the Cd3 Mg2 S1 Te4(100) surface [Imm2] (4.5 Å thick layer) was studied in DFT-PBEsol, where its calculated energy gap equals 2.45 eV.
Within BEEF-vdW, Au3 Mn1 Ni6 Pd2 [Pmm2] is found to have a magnetic moment of 0.59 μB/atom.
Zr2VS4Te2 [Cm] was studied in r2SCAN+D3(BJ), where its density of states within about 0.2 eV of the Fermi energy equals 0.393 states/eV per atom, its spin polarisation in the vicinity of the Fermi level equals 67.36 % and its highest spin magnetic moment among all atomic sites equals 1.482 μB.
Within DFT-PBEsol, Sc2AsS [R-3m] is found to have a density of states within about 0.2 eV of the Fermi energy of 0.375 states/eV per atom and an average electron speed at the Fermi level of 6.133 10⁵ m/s.
S substituting for Se (next to 4 Ca and 2 Y) in CaYSe2 [P4/mmm] (25% S) was studied in DFT-r2SCAN, where its density of states within about 0.4 eV of the Fermi energy equals 0.302 states/eV per atom.
Within DFT-HSE06, a neutral magnesium vacancy (V_Mg) (site 1 of 5) in Bi1 In3 Mg12 [P4/mmm] (32-atom simulation cell) is found to have a density of states within about 0.4 eV of the Fermi energy of 0.360 states/eV per atom.
Fe5Sb4 [I4/m] was studied in DFT-r2SCAN, where its lattice parameter along the a axis equals 9.350 Å and its lattice parameter c equals 3.880 Å.
A neutral sulfur vacancy (V_S) (site 1 of 2) in Ge5 S2 Se2 Te1 [R3m] (40-atom supercell, elemental reference states) was studied in DFT-r2SCAN, where its defect formation energy equals 2.53 eV.
Within r2SCAN+SOC, C8 Nb10 Sc1 Ta5 [Pm] (small pair separation) (remark: doubtful: it includes the strain energy of another functional's geometry) is found to have an energy of the pair relative to the two isolated defects of 0.122 eV.
ScMo5 [Cmmm] was studied in DFT-r2SCAN, where its density of states within about 0.2 eV of the Fermi energy equals 0.551 states/eV per atom.
Within DFT-r2SCAN, Hf3 P18 W2 Zr13 [C2] (small pair separation) is found to have a density of states within about 0.4 eV of the Fermi energy of 0.492 states/eV per atom.
Within DFT-PBEsol, a neutral manganese vacancy (V_Mn) in Mn2 O6 Ti1 [P-31m] (27-atom simulation cell) (remark: not the ground state) is found to have a net spin magnetic moment per cell of 11 μB and a highest spin magnetic moment among all atomic sites of 2.301 μB.
Within vdW-DF2, antimony substituting for tellurium (Sb_Te) in Ga1 In1 S1 Te1 [P-6m2] (1 in every 8 substituted) is found to have a substitutional energy of 0.96 eV.
Zirconium substituting for tantalum (Zr_Ta) (site 1 of 3) in C8 Hf3 Nb1 Ta4 [P2/m] (1 in every 8 substituted) was studied in DFT-PBEsol, where its density of states within about 0.4 eV of the Fermi energy equals 0.267 states/eV per atom.
Bromine substituting for tellurium (Br_Te) (site 3 of 3) in Ge1 Sc5 Te5 [P-1] (1 in every 15 substituted) was studied in DFT (LDA), where its density of states within about 0.4 eV of the Fermi energy equals 0.366 states/eV per atom.
Within DFT-PBEsol, a (010) slab of ScAlO3 (scandium orthoaluminate) [P2_1/m] (11.3 Å thick layer) is found to have an electron affinity (EA) of 1.76 eV.
Within DFT-PBEsol, Cd substituting for Mn (site 1 of 2) in Ti3Mn2 [P4/mmm] (1 in 16) is found to have a lattice parameter along the a axis of 2.980 Å, a lattice parameter c of 15.47 Å, a ⟨dNN⟩ (dopant site, 8-fold coordination) of 2.690 Å and a relative change in mean atomic volume of 1.695 %.
A nanosheet of Hf1 S2 Se2 Zr1 [C2/m] (2-layer slab) was studied in HSE06+D3(BJ), where its ionization potential (IP) equals 6.46 eV.
B8 Cr1 W5 [C2] was studied in DFT-r2SCAN (remark: doubtful), where its formation energy referenced to the Immm phases of Cr3B4 and W3B4 equals -15.26 meV/atom.
the I1 Na1 O4(001) surface [C2/c] (11.7 Å thick layer) was studied in revTPSS, where its ionization potential (IP) equals 8.30 eV.
A (010) film of Ni5Si (about 11 Å thick) was studied in MS1, where its density of states within about 0.2 eV of the Fermi energy equals 0.580 states/eV per atom, its spin polarisation in the vicinity of the Fermi level equals -39.76 % and its highest spin magnetic moment among all atomic sites equals 0.609 μB.
A neutral tungsten-on-vanadium antisite (W_V) in Mo1 Si8 V1 W2 [P4/mmm] (48-atom supercell, elemental reference states) was studied in MACE-MPA-0 (machine-learned potential), where its defect formation energy equals 0.29 eV.
Within r2SCAN+rVV10, manganese substituting for iron (Mn_Fe) (site 2 of 2) in Bi1 Ca1 Fe2 O6 [R3] (12.5% Mn substitution) is found to have a density of states within about 0.4 eV of the Fermi energy of 0.140 states/eV per atom, a spin polarisation in the vicinity of the Fermi level of 44.01 %, a net spin magnetic moment per cell of 35 μB and a highest spin magnetic moment among all atomic sites of 3.753 μB.
Within DFT-r2SCAN, aluminum substituting for platinum (Al_Pt) in Mn1 Pt2 Zr1 [I4/mmm] (1 in every 16 substituted) is found to have a lattice parameter along the a axis of 4.100 Å, a lattice parameter c of 7.840 Å, a ⟨dNN⟩ (dopant site, 12-fold coordination) of 2.847 Å and a relative change in mean atomic volume of 0.052 %.
Within r2SCAN+SOC, P substituting for As in chalcopyrite CdSnAs2 [I-42d] (1 in 20) (remark: doubtful: it includes the strain energy of another functional's geometry) is found to have a substitutional energy of 0.09 eV.
the Au2 Ca1 Sr1 Zn2(11-20) surface [P-3m1] (4.5 Å thick layer) was studied in DFT-PBEsol, where its density of states within about 0.2 eV of the Fermi energy equals 0.667 states/eV per atom.
the cotunnite hafnium(IV) oxide(010) surface [Pnma] (6.6 Å thick layer) was studied in DFT-HSE06, where its surface formation energy equals 0.70 J m⁻².
Within DFT (LDA), a neutral selenium vacancy (V_Se) (site 1 of 2) in S1 Se1 Sn1 [R3m] (24-atom supercell, elemental reference states) is found to have a defect formation energy of 1.24 eV.
Within DFT-r2SCAN, the Ba1 Co1 O2(10-10) surface [P3_121] (16.4 Å thick layer) is found to have an electron affinity (EA) of 2.35 eV.
Within r2SCAN+SOC, the Au2 Cu1 Ta1(110) surface [P4mm] (10.1 Å thick layer) is found to have a vacuum work function of 4.66 eV.
PtI3 [C2/c] was studied in PET-OMat-S+D3(BJ) (machine-learned potential), where its V/N equals 32.4 Å³/atom.
Titanium substituting for copper (Ti_Cu) in chalcopyrite copper aluminium disulphide (1 in every 8 substituted) was studied in DFT-r2SCAN, where its substitutional energy equals 0.97 eV.